Computed values

Ba-substituted Pbca HfO₂ (antipolar orthorhombic), Ba/(all cations) = 9.38%, compensating O vacancy site fraction = 4.69%, stress-free, one quasi-random Hf29Ba3O61 cell
functional: r2SCAN+rVV10
mean atomic charge of Ba from Bader analysis: 1.54 e
mean atomic charge of Hf from Bader analysis: 2.71 e
mean atomic charge of O from Bader analysis: -1.36 e

Hf₀.₅Zr₀.₅O₂ with the monoclinic P21/c structure, Ba acceptors on 3.12% of the cation sublattice, O-site vacancies (1.56%) providing charge compensation, clamped to the polar phase's (111) plane at +2% biaxial strain, in its own lowest orientation, one quasi-random Zr16Hf15BaO63 cell
functional: r2SCAN+rVV10
mean atomic charge of Ba from Bader analysis: 1.52 e
mean atomic charge of Hf from Bader analysis: 2.71 e
mean atomic charge of Zr from Bader analysis: 2.67 e
mean atomic charge of O from Bader analysis: -1.35 e

ZrO₂:Ba (Pca2₁, 3.12% cation-site substitution, 1.56% of O sites vacant for charge balance), (001) film at +3% biaxial strain, one quasi-random Zr31BaO63 cell
functional: r2SCAN+rVV10
mean atomic charge of Ba from Bader analysis: 1.54 e
mean atomic charge of Zr from Bader analysis: 2.68 e
mean atomic charge of O from Bader analysis: -1.35 e

HfO₂ with the monoclinic P21/c structure, Ba acceptors on 6.25% of the cation sublattice, O-site vacancies (3.12%) providing charge compensation, stress-free, one quasi-random Hf30Ba2O62 cell
functional: r2SCAN+rVV10
mean atomic charge of Ba from Bader analysis: 1.53 e
mean atomic charge of Hf from Bader analysis: 2.71 e
mean atomic charge of O from Bader analysis: -1.36 e

t-phase HfO₂ (P42/nmc) with 3.12% Ba (cation-site basis) and 1.56% compensating O vacancies (O-site basis), clamped to the polar phase's (111) plane at +3% biaxial strain, in its own lowest orientation, one quasi-random Hf31BaO63 cell
functional: r2SCAN+rVV10
remark: the tetragonal cell is distorted, and is tetragonal only on average
mean atomic charge of Ba from Bader analysis: 1.55 e
mean atomic charge of Hf from Bader analysis: 2.73 e
mean atomic charge of O from Bader analysis: -1.37 e

t-phase ZrO₂ (P42/nmc) with 6.25% Ba (cation-site basis) and 3.12% compensating O vacancies (O-site basis), clamped to the polar phase's (001) plane at -2% biaxial strain, in its own lowest orientation, one quasi-random Zr30Ba2O62 cell
functional: r2SCAN+rVV10
remark: the tetragonal cell is distorted, and is tetragonal only on average
mean atomic charge of Ba from Bader analysis: 1.55 e
mean atomic charge of Zr from Bader analysis: 2.68 e
mean atomic charge of O from Bader analysis: -1.35 e

monoclinic (P21/c) Hf0.5Zr0.5O2 with Ba on 6.25% of the cation sites and compensating vacancies on 3.12% of the O sites, clamped to the polar phase's (001) plane at +2% biaxial strain, in its own lowest orientation, one quasi-random Hf15Zr15Ba2O62 cell
functional: r2SCAN+rVV10
mean atomic charge of Ba from Bader analysis: 1.54 e
mean atomic charge of Hf from Bader analysis: 2.71 e
mean atomic charge of Zr from Bader analysis: 2.67 e
mean atomic charge of O from Bader analysis: -1.35 e

Hf₀.₅Zr₀.₅O₂ with the monoclinic P21/c structure, Ba acceptors on 3.12% of the cation sublattice, O-site vacancies (1.56%) providing charge compensation, stress-free, one quasi-random Zr16Hf15BaO63 cell
functional: r2SCAN+rVV10
mean atomic charge of Ba from Bader analysis: 1.54 e
mean atomic charge of Hf from Bader analysis: 2.72 e
mean atomic charge of Zr from Bader analysis: 2.68 e
mean atomic charge of O from Bader analysis: -1.35 e

HfO₂:Ba (Pca2₁, 6.25% cation-site substitution, 3.12% of O sites vacant for charge balance), (001) film at 0% biaxial strain, one quasi-random Hf30Ba2O62 cell
functional: r2SCAN+rVV10
mean atomic charge of Ba from Bader analysis: 1.53 e
mean atomic charge of Hf from Bader analysis: 2.72 e
mean atomic charge of O from Bader analysis: -1.36 e

monoclinic (P21/c) Hf0.5Zr0.5O2 with Ba on 9.38% of the cation sites and compensating vacancies on 4.69% of the O sites, stress-free, one quasi-random Zr15Hf14Ba3O61 cell
functional: r2SCAN+rVV10
mean atomic charge of Ba from Bader analysis: 1.55 e
mean atomic charge of Hf from Bader analysis: 2.71 e
mean atomic charge of Zr from Bader analysis: 2.67 e
mean atomic charge of O from Bader analysis: -1.35 e

Ba-substituted Pbca HfO₂ (antipolar orthorhombic), Ba/(all cations) = 3.12%, compensating O vacancy site fraction = 1.56%, stress-free, one quasi-random Hf31BaO63 cell
functional: r2SCAN+rVV10
mean atomic charge of Ba from Bader analysis: 1.53 e
mean atomic charge of Hf from Bader analysis: 2.73 e
mean atomic charge of O from Bader analysis: -1.36 e

t-phase ZrO₂ (P42/nmc) with 6.25% Ba (cation-site basis) and 3.12% compensating O vacancies (O-site basis), stress-free, one quasi-random Zr30Ba2O62 cell
functional: r2SCAN+rVV10
remark: the tetragonal cell is distorted, and is tetragonal only on average
mean atomic charge of Ba from Bader analysis: 1.55 e
mean atomic charge of Zr from Bader analysis: 2.69 e
mean atomic charge of O from Bader analysis: -1.35 e